| formula | space group | system | functional | remark | result |
|---|---|---|---|---|---|
| orthorhombic Ti-V-Mo compound TiV2Mo | Immm | keeping the TiV2Cr lattice | r²SCAN+rVV10 | - | DOS within ~0.2 eV of EF 1.226 states/eV per atom; average band velocity magnitude at EF 3.364 10⁵ m/s |
| orthorhombic mercury tin sulfide HgSnS | Cmcm | under 1 GPa pressure | OFR2 | - | DOS within ~0.2 eV of EF 0.088 states/eV per atom |
| tetragonal PbSi3C2Ge2 | P-4m2 | - | DFT-PBEsol | - | DOS within ~0.2 eV of EF 0.178 states/eV per atom |
| β-wolfram | - | uniaxial [111] strain of +2%, laterally clamped | OFR2 | doubtful: the average over energy may be far from the value at the Fermi level itself, and can even change the other way | DOS within ~0.2 eV of EF 0.355 states/eV per atom |
| orthorhombic SnGe3C | Imm2 | - | DFT-r2SCAN | - | DOS within ~0.2 eV of EF 0.168 states/eV per atom |
| NiPt3Te4 | Fmmm | +1% biaxial strain in the (001) plane | DFT-PBEsol | - | DOS within ~0.2 eV of EF 0.163 states/eV per atom; strain energy 1.295 meV/atom; mean in-plane normal stress in the tension-positive convention 0.918 GPa |
| orthorhombic Mg-Y-Co compound Mg3Y2Co2 | Cmmm | strained +2.4% in shear between [100] and [010] | DFT-r2SCAN | - | DOS within ~0.2 eV of EF 0.663 states/eV per atom; strain energy 1.138 meV/atom; shear stress 0.706 GPa |
| Zr2WAg | P4/mmm | - | DFT-r2SCAN | - | DOS within ~0.2 eV of EF 0.831 states/eV per atom; average band velocity magnitude at EF 3.963 10⁵ m/s |
| 1T-TaS2 | P-3m1 | -2.25% uniaxial strain along [11-20] | rev-vdW-DF2 | - | DOS within ~0.2 eV of EF 0.467 states/eV per atom; average band velocity magnitude at EF 5.582 10⁵ m/s; strain energy 5.233 meV/atom; σ (uniaxial, tension positive) -3.941 GPa |
| cubic Nb-Ir-Al compound NbIr2Al | Fm-3m | - | DFT-HSE06 | - | DOS within ~0.2 eV of EF 0.939 states/eV per atom |
| Nb6NiPt | Pm-3 | - | DFT-PBEsol | - | DOS within ~0.2 eV of EF 1.136 states/eV per atom |
| Zr2N2Te | P-3m1 | - | DFT (LDA) | - | DOS within ~0.2 eV of EF 0.139 states/eV per atom |
| hexagonal diplutonium trioxide | - | uniaxial strain ε = +2.4% along [11-20] | DFT-r2SCAN | doubtful | DOS within ~0.2 eV of EF 0.825 states/eV per atom; DOS spin polarization near EF 100 % |
| W3Ru2Ni | P4/mmm | - | MS-B86bl | - | DOS within ~0.2 eV of EF 0.884 states/eV per atom |
| trigonal niobium molybdenum aluminum carbide Nb3MoAl2C2 | P3m1 | - | rMGGAC | - | DOS within ~0.2 eV of EF 0.353 states/eV per atom |
| orthorhombic ordered AuTe0.5S0.5 | Cmc2_1 | - | DFT-r2SCAN | doubtful: it relaxed to a cell whose proportions differ from the given one's by over 8% | DOS within ~0.2 eV of EF 0.151 states/eV per atom |
| Ti2AuNiCu2In2 | P-4m2 | - | DFT-HSE06 | - | DOS within ~0.2 eV of EF 0.238 states/eV per atom |
| Cd2WNbN4 | P-6m2 | - | AM05 | - | DOS within ~0.2 eV of EF 0.349 states/eV per atom |
| monoclinic zirconium vanadium nitride Zr3VN | C2/m | - | DFT-PBEsol | - | DOS within ~0.2 eV of EF 0.888 states/eV per atom |
| rhombohedral Zr2V2C3N | R-3m | - | DFT-r2SCAN | - | DOS within ~0.2 eV of EF 0.511 states/eV per atom |
| AlMo | C2/m | - | r²SCAN+SOC | - | DOS within ~0.2 eV of EF 0.577 states/eV per atom |
| Sc5Co4Ga | P4/mmm | +2.4% uniaxial strain along [100] | DFT-r2SCAN | - | DOS within ~0.2 eV of EF 0.385 states/eV per atom; DOS spin polarization near EF 17.47 %; largest local magnetic moment (spin contribution) 1.189 μB |
| tetragonal Rh-Ir-Al compound Rh3IrAl4 | P4/mmm | under 2.5 GPa pressure | DFT-PBEsol | - | DOS within ~0.2 eV of EF 0.285 states/eV per atom |
| hexagonal cobalt silicide Co3Si | P6_3/mmc | uniaxial strain ε = +3% along [0001] | WC | - | DOS within ~0.2 eV of EF 1.152 states/eV per atom |